Simulation summary

| Crystal | Space group | System | Functional | Remark | Result |
|---|---|---|---|---|---|
| FeIn<sub>2</sub>O<sub>4</sub> | I4<sub>1</sub>/amd | at a temperature of 600 K | r2SCAN+U | - | frequency ω at which the normalized cumulative κ<sub>L</sub> reaches 50% 51 1/cm; frequency ω at which the normalized cumulative κ<sub>L</sub> reaches 90% 154 1/cm |
| AlSbSe<sub>4</sub> | C2/m | at a temperature of 300 K | r2SCAN+rVV10 | - | median phonon group velocity (heat-carrying modes, κ<sub>max</sub> direction) 2.1 km/s; median relaxation time τ of the heat carriers in the direction of maximum thermal conductivity 10 ps |
| Cs<sub>3</sub>NiF<sub>7</sub> | P4/mbm | - | r2SCAN | The zero-point shift is larger than 1.5 eV, far beyond any that we have tested, so it's doubtful; By 300 K the gap moves by over half of itself, which is too much for a theory of second order | Fröhlich α for holes 16 |
| SrRh2Sn2 | P4/nmm | - | PBEsol + SOC | - | median phonon energy weighted by contribution to the resistivity at 77 K 7.3 meV |
| L12 Cu3Al | Pm-3m | - | r2SCAN | - | average linear thermal expansion coefficient at 300 K 14.6 10⁻⁶/K; mean coefficient of linear thermal expansion from 300 to 1000 K 15.4 10⁻⁶/K; fully quasi-harmonic thermal expansion coefficient at 300 K 15.9 10⁻⁶/K; mode-averaged Grüneisen parameter ⟨γ⟩ at T = 300 K 2.02; thermal pressure coefficient at 300 K 6.5 MPa/K; zero-point lattice expansion ΔV/V 0.63 % of volume |
| BaGa4O7 | Pmn21 | - | r2SCAN | - | average second-order on-site IFC of Ba atoms 57 N/m; average second-order on-site IFC of Ga atoms 388 N/m; average second-order on-site IFC of O atoms 248 N/m |
| CaMg<sub>2</sub>Al<sub>2</sub>N<sub>4</sub> | Cm | - | r2SCAN | - | wavenumber of the most intense infrared band 714 1/cm; absolute infrared intensity of the most intense band 1217 km/mol; total infrared absorption intensity 8728 km/mol; highest LO frequency of the IR-active modes 836 1/cm |
| TiNiIrZn | I-4m2 | Zn 2p core level, reference: zinc, in space group 194 | r2SCAN | - | Fermi-referenced E<sub>B</sub> 1021.14 eV; core-level shift -0.66 eV; initial-state contribution to the binding energy shift -0.58 eV; final-state contribution to the CLS -0.08 eV |
| CsCl-type ZrOs | - | - | PBEsol + SOC | - | median phonon energy weighted by contribution to the resistivity at 77 K 18 meV |
| Ba<sub>5</sub>Cd<sub>2</sub>Sb<sub>4</sub>O<sub>2</sub> | C2/m | hole carriers | r2SCAN + SOC | The undoped crystal's own electrons and holes change the coefficient by 10 μV/K or more up to 10¹⁸ per cm³ at 300 K, up to 10²⁰ at 600 K and up to 10²⁰ at 900 K, and the second set's often at heavier doping and lower temperature too. Those values, of which some even have their sign reversed, hang on the gap, and on giving electrons and holes the same relaxation time. r2SCAN usually makes a gap too narrow. HSE06 gives these bands a gap of 0.37 eV | thermopower at 900 K for a doping level of 1e+18 cm⁻³ -88 μV K⁻¹; thermopower at 900 K for a doping level of 1e+19 cm⁻³ -65 μV K⁻¹; thermopower at 900 K for a doping level of 1e+20 cm⁻³ 102 μV K⁻¹; thermopower at 900 K for a doping level of 1e+21 cm⁻³ 79 μV K⁻¹ |
| ZnInGeAs<sub>3</sub> | Cm | - | r2SCAN + SOC | The undoped crystal's own electrons and holes change the coefficient by 10 μV/K or more up to 10¹⁹ per cm³ at 300 K, up to 10¹⁹ at 600 K and up to 10²⁰ at 900 K, and the second set's often at heavier doping and lower temperature too. Those values, of which some even have their sign reversed, hang on the gap, and on giving electrons and holes the same relaxation time. r2SCAN usually makes a gap too narrow. HSE06 gives these bands a gap of 0.25 eV | undoped Seebeck coefficient at 300 K in the density-of-states scattering model -75 μV K⁻¹; undoped Seebeck coefficient at 600 K in the density-of-states scattering model -41 μV K⁻¹; undoped Seebeck coefficient at 900 K in the density-of-states scattering model -38 μV K⁻¹ |
| Cu<sub>2</sub>HgSiSe<sub>2</sub>S<sub>2</sub> | C2 | - | r2SCAN | - | mean atomic volume 21 A^3/atom |
| Mg<sub>2</sub>Ge<sub>2</sub>As<sub>3</sub>P | C2 | - | r2SCAN | - | ω<sub>max</sub> 381 1/cm; highest zone-center longitudinal optical phonon frequency 381 1/cm; centroid of the phonon DOS 206 1/cm; first-moment Debye temperature 395 K; width of the widest forbidden frequency range between phonon bands 24 1/cm; zero-point energy correction 38.2 meV per atom |
| ZnMn<sub>3</sub>Cr<sub>8</sub>S<sub>16</sub> | R3m | - | r2SCAN | - | single-axis rms displacement u<sub>rms</sub> (Zn, 298 K) 0.090 Å; single-axis rms displacement u<sub>rms</sub> (Mn, 298 K) 0.088 Å; single-axis rms displacement u<sub>rms</sub> (Cr, 298 K) 0.075 Å; single-axis rms displacement u<sub>rms</sub> (S, 298 K) 0.080 Å |
| Sr<sub>2</sub>CuO<sub>2</sub>Cl | R-3m | at a temperature of 300 K | r2SCAN | - | lattice thermal conductivity κ<sub>L</sub> in the a direction 4.9 W/mK; κ<sub>lat</sub> (b axis) 4.9 W/mK; κ<sub>L</sub> along c 4.0 W/mK |
| 24R-silicon carbide | - | at a temperature of 300 K | r2SCAN | - | Λ<sub>median</sub> of heat-carrying phonons 620 nm; median v<sub>g</sub> of heat-carrying phonons 7.0 km/s; median relaxation time of heat-carrying phonons 98 ps |